Task: estimate the r2SCAN shifted to the HSE06 gap result for TbGdNa2O4 (space group I-4m2).
Answer: n_∞ 1.85, ion-clamped dielectric constant 3.43, refractive index at a wavelength of 589 nm 1.88, zero-frequency electronic birefringence Δn(0) 0.033, 589 nm birefringence 0.034 and Abbe number V_d 39

Task: estimate the r2SCAN shifted to the HSE06 gap result for Na2TcCl2F4 (space group C2/m).
Answer: n_∞ 1.66, ion-clamped dielectric constant 2.76, refractive index at a wavelength of 589 nm 1.70, zero-frequency electronic birefringence Δn(0) 0.254, 589 nm birefringence 0.293 and Abbe number V_d 27